Q: What does r2SCAN+rVV10 give for the reaction In-O + HBr → In-Br + H-O of one molecule with one In-O bond in amorphous In2O3 (mean over 3 typical bonds) (remark: this method missed its lab check on reaction energies; a learned potential made the glass; the search is unsure in glasses with a metal; many such bonds gave no path; at some sites the attacked bond doesn't fully break; at some sites the energy may include a settling of the glass; at some sites the gap nearly closes, so one determinant may be unreliable)?
A: The reaction energy ΔE referenced to the isolated molecule and the bare glass, negative if favorable is 1.37 eV.

Task: estimate the r2SCAN result for N on O's site next to interstitial H in rhombohedral LaAlO3 in R-3c (in its lowest form at each charge) (remark: rough, as the host's stress is far from linear; not checked against measurements).
Answer: relaxation volume in charge state 0 5.2 Å3, formation energy sensitivity to equibiaxial tensile strain in the (001) plane for the defect with charge 0, ∂E_form/∂ε -98 meV/%, dE_f/dε for uniaxial stress ∥ [100] (ε > 0 in tension, q = 0, min. over orientations) -67 meV/% and dE_f/dε for uniaxial stress ∥ [100] (ε > 0 in tension, q = 0, max. over orientations) 38 meV/%

Q: What does r2SCAN give for an O atom (bonded to 3 In and 1 Ga; 3.97 Å from the defect) at interstitial H (charge +1; as a hydroxyl; nearest metals In at 2.7 Å, In at 2.7 Å, In at 2.8 Å, In at 2.9 Å and In at 3.0 Å) in indium gallium oxide (amorphous, 3 In per 1 Ga) (remark: not checked against measurements; a learned potential made the glass; includes a lasting rearrangement of the glass; without the cell's charged background, about 0.2 eV higher per unit of positive charge; with the core hole its sign may differ)?
A: The initial-state O 1s core-level binding energy shift relative to the O average in the defect-free film is 0.24 eV and the ΔE_B(O 1s, initial state) with respect to the same site in the defect-free cell is 0.04 eV.

Task: estimate the PBEsol result for the band of the symmetric Hf-N stretch of NH bonded to two Hf and Mo (mixed with the antisymmetric Hf-O stretch of O bonded to two Hf and Mo; one mode per cell) at the reacting site after the step N-H* + MoO2Cl2 → N-MoO2Cl* + HCl on amine-functionalized monoclinic HfO2(001) (3.8 bridging NH2 per nm², 3.8 bridging OH per nm²) (cell covering 1.1 square nanometres) (remark: not checked against measurements; the product may have lower forms; less sure, as it couples to atoms that were held; rough, from few k-points).
Answer: IR band intensity per simulation cell (sum over both field directions parallel to the surface) 440 km/mol

Q: What does DD-RSH-CAM give for K on B's site in cubic BAs in F-43m?
A: The nearest-neighbor K-As distance (charge state -1) is 2.51 Å, the Δr(K) from the lattice site, q = -1 is 1.01 Å, the nearest-neighbor K-As distance (charge state -2) is 2.57 Å and the Δr(K) from the lattice site, q = -2 is 1.00 Å.

Task: estimate the r2SCAN on r2SCAN+rVV10 geometries result for a surface Si atom (bonded to 3 N, and to O of the adsorbate; 0.2 Å above the adsorbate-free surface's top heavy atom) beside intact adsorbed H2O on bare β-Si3N4(10-10) (coverage 0.76 per nm²).
Answer: Si Bader charge (ground state) 3.10 e and QTAIM charge of Si in the presence of the core hole, including the hole's charge 3.11 e

Q: What does rev-vdW-DF2 give for H abstraction, Mo((CH3)3CN)2(N(CH3)2)2(ads) → Mo((CH3)3CN)2(CH3NCH2)(N(CH3)2)(ads) + H(ads), on Mo(110) with 24.0 B atoms/nm² preadsorbed (1.75 nm² of surface per periodic cell) (remark: this method puts whole depositions too far uphill; the search may have missed a lower arrangement of the layer; the products may have a lower form, or attract)?
A: The ΔE_rxn (species adsorbed separately) is -0.06 eV.

Task: estimate the r2SCAN+rVV10//rev-vdW-DF2 result for the reaction Ru(acac)3* → Ru(acac)2* + acac* on Al-terminated RuAl(100) precovered with 22.3 Ru per nm² (1.61 nm² cell, acac: acetylacetonate) (remark: the same calculation in rev-vdW-DF2 missed its lab check on clean surfaces' barriers; the barrier may be too high, as the path starts above the reactants' lowest state; may include the slab's own magnetism; the search may have missed a lower arrangement of the layer; only an estimate, as no saddle converged).
Answer: intrinsic activation energy of the surface step, from the adsorbed reactant 0.59 eV and apparent activation energy relative to the gas-phase reactant -6.99 eV

Task: estimate the r2SCAN result for an O atom (bonded to 3 In; 3.30 Å from the defect) at an O vacancy (charge +2; the missing O was bonded to 2 In and 1 Ga; nearest metals In at 2.3 Å, In at 2.4 Å, Ga at 3.3 Å, In at 3.4 Å and In at 3.6 Å) in amorphous In-Ga oxide (In:Ga = 1:1) (remark: not checked against measurements; a learned potential made the glass; without the cell's charged background, about 0.2 eV higher per unit of positive charge; with the core hole its sign may differ).
Answer: initial-state O 1s core-level binding energy shift relative to the O average in the defect-free film -0.24 eV and ΔE_B(O 1s, initial state) with respect to the same site in the defect-free cell 0.06 eV

Q: What does a collision-limit estimate on r2SCAN-D4//PBE0-D3(BJ) give for the gas-phase reaction Mg(C5Me5)2 → Mg(C5Me5) + C5Me5 (remark: not checked against measurements)?
A: The common logarithm of an upper bound on the high-pressure-limit rate constant in s⁻¹ at 200 °C is -11.6, the common logarithm of an upper bound on the high-pressure-limit rate constant in s⁻¹ at 300 °C is -5.9 and the common logarithm of an upper bound on the high-pressure-limit rate constant in s⁻¹ at 400 °C is -2.0.

Task: estimate the r2SCAN+rVV10//rev-vdW-DF2 result for the reaction SiH2Cl2* → SiHCl2* + H* on Si-terminated C54-TiSi2(111) precovered with 4.4 CH3CH(CH3)O per nm² (1.36 nm² cell) (remark: the same calculation in rev-vdW-DF2 missed its lab check on clean surfaces' barriers; the surface itself rearranges; the layer rearranges into a higher form than its reference, and a lower one may exist; an adsorbed state may be short-lived; the layer has a lower arrangement that the search missed; counts from the reactant's rearranged layer; the top may be too high, as its layer is in a higher form than the reactant's; the search may have missed a lower arrangement of the layer; getting through the layer probably has a higher barrier).
Answer: E_a,rev (from separately adsorbed products) 0.70 eV

Q: What does PW6B95-D3(BJ)//ωB97X-D3(BJ) give for the initial complex formed between In(CH3)(NH2)2 and NH3 in the gas phase before protolytic cleavage to In(NH2)3 and CH4 (total electron spin 0) (remark: not checked against measurements)?
A: The 298 K enthalpy referenced to the isolated reactants is -58.8 kJ/mol.

Task: estimate the HISS result for N-vacancy defect near the interface between HfO2 and GaN(0001) (6.2 Å into the GaN from interface 2 (N-face (000-1) GaN against HfO2), site bonded to 4 Ga) (remark: one site in one model; the same calculation in HSE06 missed its lab check).
Answer: disproportionation energy U_eff for 2 D^q → D^(q+1) + D^(q−1), q = +2 -0.15 eV, disproportionation energy U_eff for 2 D^q → D^(q+1) + D^(q−1), q = +1 2.68 eV and disproportionation energy U_eff for 2 D^q → D^(q+1) + D^(q−1), q = 0 -0.01 eV

Q: What does PBE0-D3(BJ)//ωB97X-D3(BJ) give for RhH(PF3)4 + HCl → RhCl(PF3)4 + H2 (gas-phase protonolysis) (remark: the same calculation in ωB97M-V missed its lab check on activation energies)?
A: The ΔH‡(298 K) relative to separated reactants on the singlet surface is 134.9 kJ/mol.

Q: What does RPBE on rescaled r2SCAN geometries give for the substitutional Co-Cl pair (both on Cu sites) in copper (Cu) in Fm-3m (108-atom host supercell) (remark: the same calculation in r2SCAN missed its lab check on indium's pairs in Cu and Ag)?
A: The maximum binding energy among the configurations examined (attraction positive) is 0.035 eV.

Q: What does harmonic transition-state theory on RPBE//rev-vdW-DF2 give for the reaction Ir(MeCp)(cod)* + O* → Ir(cyclo[CCH2CH2CHCHCH2CH2CH])(MeCp)* + OH* on Ir(111) precovered with 7.4 O per nm² (1.61 nm² cell, cod: 1,5-cyclooctadiene) (remark: includes a transfer of charge that depends on the cell, and is probably overstated; may be too fast, as any rise to the separated fragments isn't counted)?
A: The log10 of the forward rate constant in s⁻¹ at 200 °C, per site at unit coverages is 2.2, the log10 of the forward rate constant in s⁻¹ at 300 °C, per site at unit coverages is 4.1 and the log10 of the forward rate constant in s⁻¹ at 400 °C, per site at unit coverages is 5.6.

Task: estimate the rev-vdW-DF2//r2SCAN+rVV10 result for the reaction H2(g) + Cl* → H* + HCl(g) (exchange with a surface group; the molecule's H atom bonds to the surface group's Cl atom, and the rest of the molecule stays on the surface) at a surface Al atom on otherwise clean AlN(10-10) surface (H on an adjacent N, 1.23 nm² surface cell) (remark: not checked against measurements).
Answer: ΔE_ads before reaction (negative if bound) -0.25 eV and reaction energy from separated reactants to separated products 2.31 eV

Q: What does DLPNO-CCSD(T)/CBS//B3LYP-D4 plus ωB97M-V/SMD solvation give for HF2⁻-induced splitting of SiF3-OSiH3 (SiO2 model cluster) at its Si–O bond under aqueous conditions (second alternative to the lowest reaction path found, via an associative mechanism, 3 extra explicit waters, c(etchant) = 1 mol/L) (remark: this method missed its lab check; rough, as a constrained structure stands in for a saddle)?
A: The largest free energy barrier at 25 °C measured from the reactants or any preceding minimum is 38.9 kJ/mol.

Q: What does r2SCAN+rVV10//rev-vdW-DF2 give for the reaction Rh(EtCp)(cod)* + O* → Rh(cyclo[CH2CH2CHCHCH2CHCHCH])(EtCp)* + OH* on Rh(211) precovered with 7.9 O per nm² (1.78 nm² cell, cod: 1,5-cyclooctadiene) (remark: the same calculation in rev-vdW-DF2 missed its lab check on clean surfaces' barriers; the layer rearranges into a higher form than its reference, and a lower one may exist; the slab's lower magnetic state isn't used; it binds differently on the clean surface; the clean surface's cell may differ in width)?
A: The change in transition-state energy from the clean surface, with both energies relative to the gas is 2.17 eV.

Task: estimate the HISS result for V_O defect in amorphous In-Sn oxide, In/Sn = 1/1 (mean over sites, Fermi level at the conduction band minimum, against ½O2) (remark: a learned potential made the glass; not checked against measurements).
Answer: defect formation energy, q = +2 3.21 eV

Q: What does PBEsol ΔSCF on r2SCAN+rVV10 geometries give for an O atom (in C3H7O; bonded to C, and to Zn of the surface; accepting 2 H bonds from O) of reacted iPrOH (split into C3H7O (on Zn) and H (on O)) on hydroxylated wurtzite ZnO(0001) surface with 5.6 OH per nm² in bridge sites (coverage 0.92 × 10¹⁴ cm⁻²) (remark: the slab has an unscreened polarization field; the slab's own field lowers the top's lines by roughly 0.2 eV against the substrate's; other products may be lower)?
A: The E_B(O 1s) (adsorbate-free surface E_vac = 0, calibrated to one experimental line) is 534.09 eV and the O 1s binding energy shift relative to the substrate peak is 0.56 eV.

Task: estimate the DD-PBE0 on HSE06 geometries result for a pair made of a lithium substitutional on gallium and an iron substitutional on gallium (LiGa–FeGa) in beta-gallium sesquioxide in C2/m (charge -2, spin 5/2, on the Ga site with 6 O at a mean 2.00 Å and the Ga site with 6 O at a mean 2.00 Å, about C1 symmetry, nucleus: Ga with 4 O at 1.79 to 1.88 Å, 3.23 Å from the atom with the most spin) (remark: the isotropic part lacks core polarization).
Answer: isotropic hf interaction constant a of ⁶⁹Ga 13.8 MHz and dipolar hyperfine coupling T(⁶⁹Ga) (A∥ = A_iso + 2T) 1.20 MHz

Task: estimate the r2SCAN+rVV10 result for the reaction La-O + H2O → La-OH + H-O of one molecule with one La-O bond in La2Hf2O7 (amorphous) (at one 2.42 Å bond picked for a low transition state, with the attacked La bonded to 6 O, and the leaving O to 1 Hf and 2 La at angles of 104° and 131° to the bond, with the molecule beside it, before it reacts) (remark: a learned potential made the glass; other bonds change too).
Answer: r(La_attacked–O_leaving) 2.53 Å, distance of the molecule's oxygen atom from the attacked lanthanum atom 2.94 Å, d(O_molecule–H_transferred) 1.02 Å and separation between the departing oxygen and the hydrogen being transferred 1.61 Å

Q: What does r2SCAN give for AlAs (F-43m) with Be on 1.56% of the Al sites (3.4×10²⁰ cm⁻³) (periodic array of neutral dopants, at the undoped r2SCAN lattice) (remark: not checked against measurements)?
A: The change in the hole Fermi energy due to spin-orbit coupling (measured down from the valence band edge, rigid-band undoped host, same hole count) is 0.065 eV.

Q: What does HSE06-D3(BJ)//r2SCAN+rVV10 with a ωB97M-V cluster correction give for the reaction Zn-O-H* + ZrCl4 → Zn-O-ZrCl3* + HCl (next cycle's ligand exchange; following O-H* + ZnMe2 → O-ZnMe* + CH4 and then O-ZnMe* + H2O → O-Zn(OH)* + CH4; the grafted Zn is bonded to one O and one OH of the surface) on α-cristobalite SiO2(101) with 4.9 single silanols per nm² (1.63 nm² cell) (remark: not checked against measurements)?
A: The pre-reaction adsorption energy (negative = energetically favorable) is -2.14 eV, the reaction energy from separated reactants to separated products is -0.64 eV, the energy of the adsorbed products relative to the separated reactants, prior to desorption is -1.06 eV and the desorption energy of the gas-phase product is 0.42 eV.

Task: estimate the r2SCAN+rVV10 result for a T-phase (P42/nmc) ZrO2 (101) film with 6 layers of metal ions and vacuum on both sides (3.6 × 3.6 × 5.2 Å cell setting, bare surfaces, 1 Zr replaced by Mg in the 2nd cation layer and 1 O removed from the slab per 45 Å² cell) (remark: not checked against measurements).
Answer: dopant-induced mean bond-vector change of cation layer 1 (layers counted from the face near the dopants) 0.52 Å, dopant-induced mean bond-vector change of cation layer 2 (layers counted from the face near the dopants) 0.33 Å, dopant-induced mean bond-vector change of cation layer 3 (layers counted from the face near the dopants) 0.10 Å, dopant-induced mean bond-vector change of cation layer 4 (layers counted from the face near the dopants) 0.02 Å, dopant-induced mean bond-vector change of cation layer 5 (layers counted from the face near the dopants) 0.01 Å and dopant-induced mean bond-vector change of cation layer 6 (layers counted from the face near the dopants) 0.04 Å

Q: What does RPBE//rev-vdW-DF2 give for Al(CH3CH(CH2)CH3)3 adsorbed on Al/Ni-terminated NiAl(110) precovered with 1.8 CH3CH(CH2)CH3 per nm² (1.64 nm² of surface per periodic cell) (remark: the same calculation in rev-vdW-DF2 missed its lab check on clean surfaces; an adsorbed state may be short-lived)?
A: The ΔE_ads (negative for stable adsorption) is 1.06 eV.

Q: What does DD-PBE0 on HSE06 geometries give for Cu on Si's site in 3C-SiC in F-43m (3C polytype, charge -2, spin 1/2, about C1 symmetry, nucleus: C with 4 Si at 1.87 to 1.91 Å, 4.76 Å from the atom with the most spin, the lower in isotropic coupling's size of 2 such)?
A: The isotropic ¹³C hyperfine coupling constant is 9.03 MHz, the ¹³C anisotropic hyperfine parameter b (A∥ = a + 2b) is 1.72 MHz and the Voronoi spin population of the atom is 0.016 electrons.

Q: What does HSE06-D3(BJ)//r2SCAN+rVV10 give for the reaction GeH4(g) → GeH3* + H* (dissociative adsorption; GeH3 goes to the In rest atom and H to the In adatom) at an adatom and the nearest rest atom (bare In and bare In) on clean InN(0001) 2x2, In adatom model (cell cross-section 1.30 nm² parallel to the surface) (remark: r2SCAN+rVV10 missed its lab check on barriers; the path was followed in a higher electronic state)?
A: The saddle-point energy relative to the separated reactants is 0.10 eV.

Q: What does HSE06 give for a single arsenic vacancy near the interface of fully strained In0.5Ga0.5As on (001)-oriented InP (z = 3.7 Å into In0.5Ga0.5As, with z = 0 at interface 1, site surrounded by 2 Ga and 2 In nearest neighbours) (remark: one site in one model; one charge is only metastable; not converged with the cell's size; this method missed its lab check; includes rebonding)?
A: The mass-weighted displacement ΔQ between charge states +1 and -1 is 12.3 amu^½ Å.

Task: estimate the rev-vdW-DF2 result for Co at the coherent Cu(111)–2 ML h-BN interface (1 solute per 0.66 nm², 1:1 surface unit cell match, twist angle 0°, BN strain 0.7% and 0.7%) (remark: the same calculation in r2SCAN missed its lab check; an idealized interface, with no sites tried inside the BN; includes a transfer of charge that parted faces wouldn't have).
Answer: Rice-Wang strengthening energy per solute atom (positive = strengthening, negative = embrittling), solute remaining on the BN surface 3.82 eV

Task: estimate the r2SCAN result for an O atom (bonded to 1 In and 2 Ga; 2.27 Å from the defect) at an O vacancy holding two H (charge +2; as one H on metal and a hydroxyl; the missing O was bonded to 3 Ga; nearest metals Ga at 1.9 Å, Ga at 2.2 Å, Ga at 2.3 Å, In at 3.5 Å and Ga at 3.7 Å) in amorphous In-Ga oxide (In:Ga = 1:5) (remark: not checked against measurements; a learned potential made the glass; without the cell's charged background, about 0.2 eV higher per unit of positive charge; with the core hole its sign may differ).
Answer: initial-state O 1s core-level binding energy shift relative to the O average in the defect-free film -0.34 eV and ΔE_B(O 1s, initial state) with respect to the same site in the defect-free cell 0.22 eV